Simulation summary

1. Ti6Al2PN in C2/m: hybrid DFT (HSE06) bulk modulus 143 GPa
2. Li2PbGeS3Se in Cm: DFT (PBEsol) volume 21 Å³ per atom